P63/mmc Mg(10-11) on Fm-3m HoN(100) by r²SCAN+rVV10 -> d_min (film–substrate) 2.14 Å, dipole potential step across the interface 1.12 eV
Fm-3m Pb (100)/C2/m AlNbO4 (20-1), lattice match 2 by r²SCAN+rVV10 -> d_min (film–substrate) 3.03 Å, dipole potential step across the interface -0.400 eV
P4/nmm ZrSiSe (001)/I-42d SiO2 (110) by r²SCAN+rVV10 -> d_min (film–substrate) 2.34 Å, dipole potential step across the interface -1.46 eV
R-3m NaScO2 (0001)/P3_221 SiO2 (10-10) by r²SCAN+rVV10 -> d_min (film–substrate) 1.64 Å